Calculated properties

At the AM05 level, the (110) surface of La2AsTe in P4/mmm (15.6 Å film) (remark: doubtful: it includes the strain energy of another functional's geometry) shows a surface energy σ of 0.49 J m⁻².

At the r2SCAN+rVV10 level, the (100) surface of V3Ru4Ni in I4/mmm (6.3 Å film) shows a surface energy σ of 3.10 J m⁻².

At the TASK level, CsRbAs3 in Fmmm shows a harmonic average of the effective mass of holes over crystal directions of 0.824 m_e.

According to DFT (PBEsol), the point defect I_S in a sheet of GaSF (1 in 12) (remark: doubtful) has a work function of 3.26 eV.

According to DFT (PBEsol), ordered Cd0.4Hg0.4Zn0.2Te(100) in I-4m2, No. 119 (6.8 Å film) has an electron affinity of 3.96 eV.

At the HSE06 hybrid DFT level, NbTaTi3(110) in C2/m, No. 12 (12.8 Å film) shows a calculated band gap Eg of 0.00 eV.

At the r2SCAN+D3(BJ) level, a two-dimensional structure of ordered InSe0.5S0.5 in P6_3mc, No. 186 (4 layers) shows an effective mass of electrons of 0.19 m_e.

At the HSE06 hybrid DFT level, GaInNAs in R3m, No. 160 (remark: doubtful: it includes the strain energy of another functional's geometry) shows a formation energy per atom of 0.04 eV atom⁻¹.

At the PET-OMat-S (machine-learned potential) level, ordered Co2FeSi0.75Ge0.25 in P4/mmm, No. 123 (remark: doubtful: it relaxed to a cell whose proportions differ from the given one's by over 8%) shows an arithmetic mean of the Voigt and Reuss shear moduli of 67.83 GPa, a Young's modulus (Voigt–Reuss–Hill average) of 181.4 GPa, a highest phonon frequency at q = 0 for the cell used in the calculation of 391.4 cm⁻¹, a mixing enthalpy with respect to Pm-3m Co2FeSi and Pm-3m Co2FeGe of -1.343 meV atom⁻¹, a ν_VRH of 0.337 and a longitudinal wave speed cL in a polycrystal of 5.907 km s⁻¹.

According to DFT (PBEsol), the point defect Pt_Pd in PdLaP in P6_3/mmc, No. 194 (1 in 8) (remark: doubtful) has an average DOS within approximately ±0.4 eV of the Fermi level of 0.397 states/eV per atom.

At the optB88-vdW level, the neutral point defect V_La in AlAgYLa in F-43m, No. 216 (32-atom cell) shows an average DOS within approximately ±0.4 eV of the Fermi level of 0.926 states/eV per atom.

According to r2SCAN+D3(BJ), a two-dimensional structure of AsP3 in Pm, No. 6 (4 layers) (remark: doubtful: the cell's symmetry or starting geometry may have kept it from a lower structure) has an average spacing between adjacent layers of 4.086 angstrom.

According to r2SCAN meta-GGA, the point defect Zn_Al in AlMn4Ge in Pmc2_1, No. 26 (1 in 4) (remark: doubtful: the cells may differ in a second way, such as a distortion that only some of them made, so their differences needn't come from the stated change) has an average DOS within approximately ±0.4 eV of the Fermi level of 0.585 states/eV per atom, a spin polarisation of the electronic states near the Fermi level of -38.03 %, a net spin magnetization integrated over the cell of 54.14 μ_B and a largest single-site spin moment (m_max) of 3.636 μ_B.

At the DFT (PBEsol) level, Pd3Mg2Sb in P-3m1, No. 164 (remark: without LO-TO splitting) shows an ω_max(Γ) of 272 cm⁻¹.

At the optB88-vdW level, the neutral point defect Pd_Se in padmaite (BiPdSe) (24-atom cell) shows an average DOS within approximately ±0.4 eV of the Fermi level of 0.418 states/eV per atom.

At the rev-vdW-DF2 level, the point defect Si_C in AlYCO in P6_3mc, No. 186 (1 in 8) (remark: doubtful: it includes the strain energy of another functional's geometry) shows a substitution energy E_sub of 1.45 eV.

At the DFT (PBEsol) level, SrCu2Se2 in P-3m1 shows an effective mass of electrons of 0.08 m_e.

According to SOGGA11, the neutral point defect V_Cd (site 2 of 2) in ordered Cd0.8Zn0.2Te in I-4m2, No. 119 (30-atom cell, from the pure elements) (remark: doubtful: it includes the strain energy of another functional's geometry) has a formation enthalpy of 3.08 eV.

At the HISS level, the neutral point defect S_Br in a sheet of ZrS2Br2 (30-atom cell) (remark: doubtful) shows an electron affinity of 5.67 eV.

At the DFT-LDA level, SnPbTe2(11-20) in R-3m, No. 166 (11.2 Å film) shows an electron affinity of 4.59 eV.

According to DFT (PBEsol), the neutral point defect V_As (next to 3 Ge) in BeNa2GeAs2 in P3m1, No. 156 (54-atom cell, from the pure elements) has a formation enthalpy of 2.04 eV.

At the DFT (PBEsol) level, Hf12ZrAl3 in P4/mmm shows an average DOS within approximately ±0.4 eV of the Fermi level of 0.980 states/eV per atom.

According to r2SCAN meta-GGA, the point defect N_O in GaLi3Cs2O4 in Ibam, No. 72 (1 in 16) has a net spin magnetization integrated over the cell of 1 μ_B and a largest single-site spin moment (m_max) of 0.669 μ_B.

According to DFT (PBEsol), the neutral point defect Al_i in Al3Ga3P5Sb in Cm, No. 8 (36-atom cell) has a max. displacement of host atoms of 2.411 angstrom.